| Formula | System | Functional | Remark | Vacuum level of the positively polarized surface relative to the negatively polarized surface [eV] |
|---|---|---|---|---|
| unsupported 6-cation-layer (001) slab cleaved from ferroelectric o-HfO2 (Pca21) | polar c axis, 1 O replaced by NH per 26 Å² cell on each surface, faces labeled by the as-cut polarization | LDA on r²SCAN+rVV10 geometries | not checked against measurements; the film left that phase as it relaxed, and what it became depends on the search; sensitive to the arrangement of H | 0.00 |
| unsupported 12-cation-layer (001) slab cleaved from ferroelectric o-ZrO2 (Pca21) | polar axis along c, 2 H2O adsorbed on each surface and 1 H⁺ transferred from the positive to the negative surface per 27 Å² cell | r²SCAN+rVV10 | not checked against measurements; sensitive to the arrangement of H | 0.91 |
| unsupported 6-cation-layer (001) slab cleaved from ferroelectric o-Hf0.5Zr0.5O2 (Pca21) | polarization along the c axis, alternating Hf/Zr layers, NH2⁻ added to the positive side and H⁺ to the negative side, 1 of each per 26 Å² surface cell | HSE06 on r²SCAN+rVV10 geometries | not checked against measurements; sensitive to the arrangement of H | -1.21 |